Calculated properties

shandite-type Co₃InSnS₂ by r²SCAN → temperature derivative of the conduction band minimum energy at room temperature without thermal expansion -0.12 meV/K, CBM ZPR (fixed lattice) -21 meV, conduction band edge shift at room temperature (fixed lattice) -46 meV
rocksalt lead selenide by r²SCAN → VBM shift per unit temperature at room temperature excluding lattice expansion -0.06 meV/K, zero-point renormalization of the valence band maximum at fixed lattice parameters 8 meV, VBM renormalization at room temperature without thermal expansion -9 meV
Bi1 Er1 Se3 [P2₁/m] by r²SCAN → temperature derivative of the conduction band minimum energy at room temperature without thermal expansion -0.16 meV/K, CBM ZPR (fixed lattice) -40 meV, conduction band edge shift at room temperature (fixed lattice) -75 meV
2H-copper scandium oxide by r²SCAN → temperature derivative of the conduction band minimum energy at room temperature without thermal expansion -0.34 meV/K, CBM ZPR (fixed lattice) -126 meV, conduction band edge shift at room temperature (fixed lattice) -193 meV
In1 Si1 Te3 [P-31m] by r²SCAN → temperature derivative of the conduction band minimum energy at room temperature without thermal expansion -0.08 meV/K, CBM ZPR (fixed lattice) -17 meV, conduction band edge shift at room temperature (fixed lattice) -35 meV
YAl3N4 [Cm] by r²SCAN → temperature derivative of the conduction band minimum energy at room temperature without thermal expansion -0.27 meV/K, CBM ZPR (fixed lattice) -132 meV, conduction band edge shift at room temperature (fixed lattice) -179 meV
MgCdSe2 [P-4m2] by r²SCAN → temperature derivative of the conduction band minimum energy at room temperature without thermal expansion -0.24 meV/K, CBM ZPR (fixed lattice) -32 meV, conduction band edge shift at room temperature (fixed lattice) -89 meV
orthorhombic cadmium diphosphide by r²SCAN → temperature derivative of the conduction band minimum energy at room temperature without thermal expansion -0.25 meV/K, CBM ZPR (fixed lattice) -45 meV, conduction band edge shift at room temperature (fixed lattice) -98 meV
In4AsP3 [P-43m] by r²SCAN → temperature derivative of the conduction band minimum energy at room temperature without thermal expansion -0.11 meV/K, CBM ZPR (fixed lattice) -16 meV, conduction band edge shift at room temperature (fixed lattice) -40 meV
Cd1 Mg1 O2 [R-3m] by r²SCAN → VBM shift per unit temperature at room temperature excluding lattice expansion 0.26 meV/K, zero-point renormalization of the valence band maximum at fixed lattice parameters 241 meV, VBM renormalization at room temperature without thermal expansion 275 meV
polar orthorhombic hafnium oxide [Pca2₁] by r²SCAN → VBM shift per unit temperature at room temperature excluding lattice expansion 0.39 meV/K, zero-point renormalization of the valence band maximum at fixed lattice parameters 256 meV, VBM renormalization at room temperature without thermal expansion 318 meV
AlAs (aluminum arsenide) by r²SCAN → temperature derivative of the conduction band minimum energy at room temperature without thermal expansion -0.16 meV/K, CBM ZPR (fixed lattice) -36 meV, conduction band edge shift at room temperature (fixed lattice) -66 meV
As1 P1 Si1 Zn1 [I2₁2₁2₁] by r²SCAN → VBM shift per unit temperature at room temperature excluding lattice expansion 0.10 meV/K, zero-point renormalization of the valence band maximum at fixed lattice parameters 25 meV, VBM renormalization at room temperature without thermal expansion 44 meV
Cs3 H5 Mg1 [I4/mcm] by r²SCAN → VBM shift per unit temperature at room temperature excluding lattice expansion 0.20 meV/K, zero-point renormalization of the valence band maximum at fixed lattice parameters 220 meV, VBM renormalization at room temperature without thermal expansion 247 meV
Ag2 In2 S1 Te3 [C2] by r²SCAN → VBM shift per unit temperature at room temperature excluding lattice expansion -0.03 meV/K, zero-point renormalization of the valence band maximum at fixed lattice parameters 13 meV, VBM renormalization at room temperature without thermal expansion -1 meV
BaSi2O5 [Pnma] by r²SCAN → temperature derivative of the conduction band minimum energy at room temperature without thermal expansion -0.43 meV/K, CBM ZPR (fixed lattice) -217 meV, conduction band edge shift at room temperature (fixed lattice) -294 meV